Formula, System, Theory, Remark, Result
Ru(cyclo[C(CHCH3)CHCHCHCHCH])(chd) adsorbed on Ru(10-11), "chd: 1,3-cyclohexadiene", optB88-vdW//rev-vdW-DF2, the same calculation in rev-vdW-DF2 missed its lab check, formation energy w.r.t. Ru(s) + CH₄(g) + H₂(g) 10.02 eV
COOH(ads) on Cl-precovered Mo(110) with an Cl areal density of 5.3 × 10^14 cm⁻², in-plane cell area 1.12 nm², r²SCAN+rVV10//rev-vdW-DF2, the same calculation in rev-vdW-DF2 missed its lab check on clean surfaces, "E_form (ref. H₂O(g), CH₄(g), H₂(g)) 1.00 eV; E_ads − E_ads(clean surface), positive if weaker 0.39 eV"
CH₂CHCHCH₂O/Rh(211), -, optB88-vdW//rev-vdW-DF2, the same calculation in rev-vdW-DF2 missed its lab check, "E_form (ref. CH₄(g), H₂O(g), H₂(g)) 2.71 eV"
interstitial O in amorphous InGaZnO4, "at a site where it rests at charge 0 as a peroxide ion, with O bonded to In at 2.24 Å, In at 2.25 Å, In at 2.30 Å, and O bonded to Ga at 2.09 Å, Ga at 2.32 Å, Fermi level at the conduction band minimum, against ½O2", HISS, "a learned potential made the glass; not checked against measurements, and a related check on crystals missed; one site in one model", formation energy in charge state 0 1.19 eV; formation energy in charge state -2 -1.92 eV